HSE06 hybrid DFT gives Ta3W in Pm-3n an atomic volume of 18 Å³ per atom. DFT-LDA gives the indium bismuth oxide InBiO4 in P2/c, #13 ((001) biaxial strain, ε = +3%) an atomic volume of 13 Å³ per atom.